Computed values

| Formula | Space group | System | Functional | Remark | Result |
|---|---|---|---|---|---|
| bixbyite In₂O₃ | Ia-3 | O-site Se (Se_O), uncharged defects, concentration 1×10^20 cm^-3 | r2SCAN + T-matrix and Boltzmann transport | this method missed its lab check | mean phonon-defect scattering rate from the mass change alone (0.5 THz) 0.0047 ns⁻¹; mean phonon-defect scattering rate from the mass change alone (1 THz) 0.077 ns⁻¹; mean phonon-defect scattering rate from the mass change alone (1.5 THz) 0.43 ns⁻¹; mean phonon-defect scattering rate from the mass change alone (2 THz) 1.6 ns⁻¹; mean phonon-defect scattering rate from the mass change alone (3 THz) 6.3 ns⁻¹; mean phonon-defect scattering rate from the mass change alone (4 THz) 10 ns⁻¹ |
| zincblende BP | F-43m | B-site W (W_B), q = +1, S = 2/2, without phonon–carrier scattering, n_def = 1×10²⁰ cm⁻³ | r2SCAN + T-matrix and Boltzmann transport | this method missed its lab check on dopants that give free carriers; leaves out scattering by the defect's spin or reorientation | mean phonon-defect scattering rate from the mass change alone (1.5 THz) 1.5 ns⁻¹; mean phonon-defect scattering rate from the mass change alone (2 THz) 6.7 ns⁻¹; mean phonon-defect scattering rate from the mass change alone (3 THz) 150 ns⁻¹; mean phonon-defect scattering rate from the mass change alone (4 THz) 660 ns⁻¹; mean phonon-defect scattering rate from the mass change alone (6 THz) 78 ns⁻¹; mean phonon-defect scattering rate from the mass change alone (8 THz) 69 ns⁻¹ |
| monoclinic ZrO2 | P21/c | Ga on Zr's site, charge -1, no free-carrier scattering, 1e20 defects/cm³ | r2SCAN + T-matrix and Boltzmann transport | this method missed its lab check on dopants that give free carriers; the host's anharmonic force constants fit less well than usual | mean phonon-defect scattering rate from the mass change alone (1.5 THz) 0.028 ns⁻¹; mean phonon-defect scattering rate from the mass change alone (2 THz) 0.091 ns⁻¹; mean phonon-defect scattering rate from the mass change alone (3 THz) 0.63 ns⁻¹; mean phonon-defect scattering rate from the mass change alone (4 THz) 2.3 ns⁻¹; mean phonon-defect scattering rate from the mass change alone (6 THz) 7.7 ns⁻¹; mean phonon-defect scattering rate from the mass change alone (8 THz) 8.5 ns⁻¹ |
| 4H-CSi | - | C-site Pd (Pd_C), polytype 4H, site C_h, q = +2, N_def = 1E20 cm^-3, carrier scattering excluded | HSE06 (partly with r2SCAN force constants) + T-matrix and Boltzmann transport | the same calculation in r2SCAN missed its lab check on dopants that give free carriers; from a small supercell, whose images affect the defect strongly | mean phonon-defect scattering rate from the mass change alone (2 THz) 1.0 ns⁻¹; mean phonon-defect scattering rate from the mass change alone (3 THz) 7.5 ns⁻¹; mean phonon-defect scattering rate from the mass change alone (4 THz) 47 ns⁻¹; mean phonon-defect scattering rate from the mass change alone (6 THz) 350 ns⁻¹; mean phonon-defect scattering rate from the mass change alone (8 THz) 85 ns⁻¹; mean phonon-defect scattering rate from the mass change alone (12 THz) 73 ns⁻¹ |
| sapphire (Al₂O₃) | - | Al-site Ir (Ir_Al), uncharged defects, concentration 1×10^20 cm^-3 | HSE06 (partly with r2SCAN force constants) + T-matrix and Boltzmann transport | the same calculation in r2SCAN missed its lab check | mean phonon-defect scattering rate from the mass change alone (2 THz) 5.1 ns⁻¹; mean phonon-defect scattering rate from the mass change alone (3 THz) 92 ns⁻¹; mean phonon-defect scattering rate from the mass change alone (4 THz) 540 ns⁻¹; mean phonon-defect scattering rate from the mass change alone (6 THz) 80 ns⁻¹; mean phonon-defect scattering rate from the mass change alone (8 THz) 68 ns⁻¹; mean phonon-defect scattering rate from the mass change alone (12 THz) 42 ns⁻¹ |
| cubic AsIn | F-43m | In-site C (C_In), N_defect = 1e20 cm^-3, charge state +1, free-carrier scattering omitted | r2SCAN + T-matrix and Boltzmann transport | this method missed its lab check on dopants that give free carriers; the host's gap nearly or wholly closes in this functional | mean phonon-defect scattering rate from the mass change alone (0.5 THz) 0.048 ns⁻¹; mean phonon-defect scattering rate from the mass change alone (1 THz) 0.95 ns⁻¹; mean phonon-defect scattering rate from the mass change alone (1.5 THz) 8.6 ns⁻¹; mean phonon-defect scattering rate from the mass change alone (2 THz) 46 ns⁻¹ |
| zincblende AsGa | - | Ga-site Co (Co_Ga), q = -1, S = 3/2, without phonon–carrier scattering, n_def = 1×10²⁰ cm⁻³ | HSE06 (partly with r2SCAN force constants) + T-matrix and Boltzmann transport | the same calculation in r2SCAN missed its lab check on dopants that give free carriers; leaves out scattering by the defect's spin or reorientation; the change in the bonds probably reaches beyond the atoms calculated | mean phonon-defect scattering rate from the mass change alone (0.5 THz) 0.00025 ns⁻¹; mean phonon-defect scattering rate from the mass change alone (1 THz) 0.0048 ns⁻¹; mean phonon-defect scattering rate from the mass change alone (1.5 THz) 0.036 ns⁻¹; mean phonon-defect scattering rate from the mass change alone (2 THz) 0.27 ns⁻¹; mean phonon-defect scattering rate from the mass change alone (3 THz) 1.2 ns⁻¹; mean phonon-defect scattering rate from the mass change alone (4 THz) 0.18 ns⁻¹ |
| wurtzite OZn | - | Zn-site Ta (Ta_Zn), N_defect = 1e20 cm^-3, charge state +3, free-carrier scattering omitted | PBEsol (partly with r2SCAN force constants) + T-matrix and Boltzmann transport | the same calculation in r2SCAN missed its lab check on dopants that give free carriers | mean phonon-defect scattering rate from the mass change alone (1.5 THz) 8.0 ns⁻¹; mean phonon-defect scattering rate from the mass change alone (2 THz) 68 ns⁻¹; mean phonon-defect scattering rate from the mass change alone (3 THz) 27 ns⁻¹; mean phonon-defect scattering rate from the mass change alone (4 THz) 22 ns⁻¹ |
| zinc-blende InP | F-43m | La on In's site, neutral, 1e20 defects/cm³ | PBEsol (partly with r2SCAN force constants) + T-matrix and Boltzmann transport | the same calculation in r2SCAN missed its lab check; from a small supercell, whose images affect the defect strongly | mean phonon-defect scattering rate from the mass change alone (0.5 THz) 0.0028 ns⁻¹; mean phonon-defect scattering rate from the mass change alone (1 THz) 0.077 ns⁻¹; mean phonon-defect scattering rate from the mass change alone (1.5 THz) 1.5 ns⁻¹; mean phonon-defect scattering rate from the mass change alone (2 THz) 4.1 ns⁻¹; mean phonon-defect scattering rate from the mass change alone (3 THz) 0.39 ns⁻¹ |
| cubic diamond (C) | - | Br at a substitutional site (Br_C), N_defect = 1e20 cm^-3, charge state +1, free-carrier scattering omitted | r2SCAN + T-matrix and Boltzmann transport | this method missed its lab check on dopants that give free carriers | mean phonon-defect scattering rate from the mass change alone (4 THz) 2.0 ns⁻¹; mean phonon-defect scattering rate from the mass change alone (6 THz) 19 ns⁻¹; mean phonon-defect scattering rate from the mass change alone (8 THz) 220 ns⁻¹; mean phonon-defect scattering rate from the mass change alone (12 THz) 190 ns⁻¹; mean phonon-defect scattering rate from the mass change alone (16 THz) 71 ns⁻¹; mean phonon-defect scattering rate from the mass change alone (24 THz) 75 ns⁻¹ |
| zincblende AlAs | - | Al-site C (C_Al), N_defect = 1e20 cm^-3, charge state +1, free-carrier scattering omitted | HSE06 (partly with r2SCAN force constants) + T-matrix and Boltzmann transport | the same calculation in r2SCAN missed its lab check on dopants that give free carriers | mean phonon-defect scattering rate from the mass change alone (0.5 THz) 0.00062 ns⁻¹; mean phonon-defect scattering rate from the mass change alone (1 THz) 0.011 ns⁻¹; mean phonon-defect scattering rate from the mass change alone (1.5 THz) 0.064 ns⁻¹; mean phonon-defect scattering rate from the mass change alone (2 THz) 0.27 ns⁻¹; mean phonon-defect scattering rate from the mass change alone (3 THz) 2.8 ns⁻¹; mean phonon-defect scattering rate from the mass change alone (4 THz) 3.9 ns⁻¹ |
| hexagonal GaN | - | Ga-site Gd (Gd_Ga), uncharged defects, concentration 1×10^20 cm^-3 | HSE06 (partly with r2SCAN force constants) + T-matrix and Boltzmann transport | the same calculation in r2SCAN missed its lab check; from a small supercell, whose images affect the defect strongly | mean phonon-defect scattering rate from the mass change alone (1 THz) 0.075 ns⁻¹; mean phonon-defect scattering rate from the mass change alone (1.5 THz) 0.45 ns⁻¹; mean phonon-defect scattering rate from the mass change alone (2 THz) 1.8 ns⁻¹; mean phonon-defect scattering rate from the mass change alone (3 THz) 25 ns⁻¹; mean phonon-defect scattering rate from the mass change alone (4 THz) 94 ns⁻¹; mean phonon-defect scattering rate from the mass change alone (6 THz) 30 ns⁻¹ |
| GaInO₄Zn | R3m | Zn-site Mg (Mg_Zn), modeled as ordered, uncharged defects at 1E20/cm³ | HSE06 (partly with r2SCAN force constants) + T-matrix and Boltzmann transport | the same calculation in r2SCAN missed its lab check; the real, disordered material conducts heat much less well | mean phonon-defect scattering rate from the mass change alone (0.5 THz) 0.0019 ns⁻¹; mean phonon-defect scattering rate from the mass change alone (1 THz) 0.030 ns⁻¹; mean phonon-defect scattering rate from the mass change alone (1.5 THz) 0.15 ns⁻¹; mean phonon-defect scattering rate from the mass change alone (2 THz) 0.52 ns⁻¹; mean phonon-defect scattering rate from the mass change alone (3 THz) 5.8 ns⁻¹; mean phonon-defect scattering rate from the mass change alone (4 THz) 18 ns⁻¹ |
| β-Ga₂O₃ | - | O-site N (N_O), threefold-coordinated O site with two tetrahedral Ga neighbors, neutral charge state, 1 unpaired electron, defect concentration 1 × 10²⁰ cm⁻³ | r2SCAN + T-matrix and Boltzmann transport | this method missed its lab check; leaves out scattering by the defect's spin or reorientation | mean phonon-defect scattering rate from the mass change alone (1.5 THz) 0.00029 ns⁻¹; mean phonon-defect scattering rate from the mass change alone (2 THz) 0.0010 ns⁻¹; mean phonon-defect scattering rate from the mass change alone (3 THz) 0.0050 ns⁻¹; mean phonon-defect scattering rate from the mass change alone (4 THz) 0.019 ns⁻¹; mean phonon-defect scattering rate from the mass change alone (6 THz) 0.92 ns⁻¹ |
| zincblende Ge₀.₅Si₀.₅ | - | Si-site P (P_Si), ordered structure, +1 charge state, defect concentration 1×10²⁰ cm⁻³, electron-phonon scattering neglected | HSE06 (partly with r2SCAN force constants) + T-matrix and Boltzmann transport | the same calculation in r2SCAN missed its lab check on dopants that give free carriers; the real, disordered material conducts heat much less well | mean phonon-defect scattering rate from the mass change alone (0.5 THz) 1.5e-05 ns⁻¹; mean phonon-defect scattering rate from the mass change alone (1 THz) 0.00025 ns⁻¹; mean phonon-defect scattering rate from the mass change alone (1.5 THz) 0.0015 ns⁻¹; mean phonon-defect scattering rate from the mass change alone (2 THz) 0.0060 ns⁻¹; mean phonon-defect scattering rate from the mass change alone (3 THz) 0.077 ns⁻¹; mean phonon-defect scattering rate from the mass change alone (4 THz) 0.081 ns⁻¹ |
| cubic AsB | F-43m | As-site N (N_As), uncharged defects, concentration 1×10^20 cm^-3 | PBEsol (partly with r2SCAN force constants) + T-matrix and Boltzmann transport | the same calculation in r2SCAN missed its lab check | mean phonon-defect scattering rate from the mass change alone (1.5 THz) 0.15 ns⁻¹; mean phonon-defect scattering rate from the mass change alone (2 THz) 0.47 ns⁻¹; mean phonon-defect scattering rate from the mass change alone (3 THz) 2.3 ns⁻¹; mean phonon-defect scattering rate from the mass change alone (4 THz) 8.6 ns⁻¹; mean phonon-defect scattering rate from the mass change alone (6 THz) 48 ns⁻¹; mean phonon-defect scattering rate from the mass change alone (8 THz) 52 ns⁻¹ |